Simulation summary

| formula | space group | system | method | softest optical mode frequency at q = 0 (negative if unstable) [cm^-1] |
|---|---|---|---|---|
| NbRuSi | P-6m2, hexagonal | (10-10)-plane biaxial strain: +3% | PBEsol | 120.3 |
| yttrium niobate | P2/c, monoclinic | +1.2% uniaxial strain parallel to [100] | r2SCAN | 141.1 |
| Ba3VSe5 | I4/mcm, tetragonal | - | PBEsol | 38.39 |
| HgGa2Se2Te2 | C2 | - | HSE06 | 40.56 |
| InCl2Br | C2/m | +4.5% shear strain between [010] and [001] | rVV10 | 52.24 |
| Mg4NiRh | Cmmm, orthorhombic | (010)-plane biaxial strain: -1% | PET-OMat-S (machine-learned potential) | 121.6 |
| niobium monosulfide | Pm-3m, cubic | - | PBEsol | -63.10 |
| Cu2HfP2 | P-3m1 | - | r2SCAN | 109.5 |